[transition-state theory on PBEsol with r2SCAN+rVV10's prefactor] Re_1 on Cu(111) (remark: the same calculation in r2SCAN+rVV10 missed its lab check on barriers; only a scale, as the barrier is under 3 kT): jump rate per path along the easiest diffusion direction at 25 °C = 9.5e+11 s⁻¹, jump rate per path along the easiest diffusion direction at 100 °C = 1e+12 s⁻¹, jump rate per path along the easiest diffusion direction at 250 °C = 1e+12 s⁻¹, jump rate per path along the easiest diffusion direction at 400 °C = 1.1e+12 s⁻¹
[transition-state theory on r2SCAN+rVV10] a single Pt adatom on monolayer 1T-HfSe2 (remark: this method missed its lab check on barriers): jump rate per path along the easiest diffusion direction at 25 °C = 140 s⁻¹, jump rate per path along the easiest diffusion direction at 100 °C = 16000 s⁻¹, jump rate per path along the easiest diffusion direction at 250 °C = 3.4e+06 s⁻¹, jump rate per path along the easiest diffusion direction at 400 °C = 6.7e+07 s⁻¹
[transition-state theory on RPBE with r2SCAN+rVV10's prefactor] Co monomer on Mo(110) with a quarter of the first-layer atoms replaced by Zr (remark: not checked against measurements; functionals disagree on its spin; the added element's arrangement is assumed): jump rate per path along the easiest diffusion direction at 25 °C = 9.3e-06 s⁻¹, jump rate per path along the easiest diffusion direction at 100 °C = 0.032 s⁻¹, jump rate per path along the easiest diffusion direction at 250 °C = 350 s⁻¹, jump rate per path along the easiest diffusion direction at 400 °C = 61000 s⁻¹
[transition-state theory on PBEsol] single Ti adatom on Ti(0001) under 3% biaxial tensile strain (remark: not checked against measurements; only a scale, as the barrier is under 3 kT): jump rate per path along the easiest diffusion direction at 25 °C = 9.2e+10 s⁻¹, jump rate per path along the easiest diffusion direction at 100 °C = 1.6e+11 s⁻¹, jump rate per path along the easiest diffusion direction at 250 °C = 2.9e+11 s⁻¹, jump rate per path along the easiest diffusion direction at 400 °C = 4.1e+11 s⁻¹
[transition-state theory on r2SCAN+rVV10] isolated Pt adatom on the bare TaC(100) surface (remark: this method missed its lab check on barriers): jump rate per path along the easiest diffusion direction at 25 °C = 530000 s⁻¹, jump rate per path along the easiest diffusion direction at 100 °C = 9.8e+06 s⁻¹, jump rate per path along the easiest diffusion direction at 250 °C = 2.8e+08 s⁻¹, jump rate per path along the easiest diffusion direction at 400 °C = 1.7e+09 s⁻¹
[transition-state theory on HSE06//r2SCAN+rVV10 with r2SCAN+rVV10's prefactor] a single Al adatom on monolayer MoSe2 (remark: the same calculation in r2SCAN+rVV10 missed its lab check on barriers): jump rate per path along the easiest diffusion direction at 25 °C = 4e+08 s⁻¹, jump rate per path along the easiest diffusion direction at 100 °C = 2.8e+09 s⁻¹, jump rate per path along the easiest diffusion direction at 250 °C = 2.6e+10 s⁻¹, jump rate per path along the easiest diffusion direction at 400 °C = 8.8e+10 s⁻¹
[transition-state theory on PBEsol with r2SCAN+rVV10's prefactor] a single Ru adatom on monolayer WSe2 under 3% of biaxial tension (remark: the same calculation in r2SCAN+rVV10 missed its lab check on barriers): jump rate per path along the easiest diffusion direction at 25 °C = 1.7e-07 s⁻¹, jump rate per path along the easiest diffusion direction at 100 °C = 0.0015 s⁻¹, jump rate per path along the easiest diffusion direction at 250 °C = 47 s⁻¹, jump rate per path along the easiest diffusion direction at 400 °C = 15000 s⁻¹
[transition-state theory on RPBE with r2SCAN+rVV10's prefactor] single molybdenum adatom on the (0001) surface of ruthenium with quarter-monolayer iodine coverage (remark: not checked against measurements; the added element's arrangement is assumed): jump rate per path along the easiest diffusion direction at 25 °C = 5900 s⁻¹, jump rate per path along the easiest diffusion direction at 100 °C = 340000 s⁻¹, jump rate per path along the easiest diffusion direction at 250 °C = 3.4e+07 s⁻¹, jump rate per path along the easiest diffusion direction at 400 °C = 4.4e+08 s⁻¹
[transition-state theory on PBEsol with r2SCAN+rVV10's prefactor] Pt_1 on Ta(100) (remark: the same calculation in r2SCAN+rVV10 missed its lab check on barriers): jump rate per path along the easiest diffusion direction at 25 °C = 8.3e-13 s⁻¹, jump rate per path along the easiest diffusion direction at 100 °C = 6.6e-08 s⁻¹, jump rate per path along the easiest diffusion direction at 250 °C = 0.025 s⁻¹, jump rate per path along the easiest diffusion direction at 400 °C = 32 s⁻¹
[transition-state theory on rev-vdW-DF2 with r2SCAN+rVV10's prefactor] one Co adatom on graphene stretched biaxially by 3% (remark: the same calculation in r2SCAN+rVV10 missed its lab check on barriers): jump rate per path along the easiest diffusion direction at 25 °C = 57000 s⁻¹, jump rate per path along the easiest diffusion direction at 100 °C = 2.7e+06 s⁻¹, jump rate per path along the easiest diffusion direction at 250 °C = 2.2e+08 s⁻¹, jump rate per path along the easiest diffusion direction at 400 °C = 2.6e+09 s⁻¹
[transition-state theory on PBEsol] Pt_1 on Rh(110) (remark: the same calculation in r2SCAN+rVV10 missed its lab check on barriers): jump rate per path along the easiest diffusion direction at 25 °C = 0.022 s⁻¹, jump rate per path along the easiest diffusion direction at 100 °C = 13 s⁻¹, jump rate per path along the easiest diffusion direction at 250 °C = 19000 s⁻¹, jump rate per path along the easiest diffusion direction at 400 °C = 1.1e+06 s⁻¹
[transition-state theory on RPBE with r2SCAN+rVV10's prefactor] Ni_1 on Au(111) (remark: the same calculation in r2SCAN+rVV10 missed its lab check on barriers; only a scale, as the barrier is under 3 kT): jump rate per path along the easiest diffusion direction at 250 °C = 2.7e+11 s⁻¹, jump rate per path along the easiest diffusion direction at 400 °C = 4.7e+11 s⁻¹
[transition-state theory on RPBE with r2SCAN+rVV10's prefactor] isolated Ti adatom on the bare ZrN(100) surface (remark: the same calculation in r2SCAN+rVV10 missed its lab check on barriers; the program warned about an electronic state): jump rate per path along the easiest diffusion direction at 25 °C = 0.00012 s⁻¹, jump rate per path along the easiest diffusion direction at 100 °C = 0.23 s⁻¹, jump rate per path along the easiest diffusion direction at 250 °C = 1300 s⁻¹, jump rate per path along the easiest diffusion direction at 400 °C = 160000 s⁻¹
[transition-state theory on RPBE with PBEsol's prefactor] Sn_1 on Pd(100) (remark: the same calculation in r2SCAN+rVV10 missed its lab check on barriers; the slab's magnetism may be an artefact): jump rate per path along the easiest diffusion direction at 25 °C = 0.12 s⁻¹, jump rate per path along the easiest diffusion direction at 100 °C = 58 s⁻¹, jump rate per path along the easiest diffusion direction at 250 °C = 69000 s⁻¹, jump rate per path along the easiest diffusion direction at 400 °C = 3.5e+06 s⁻¹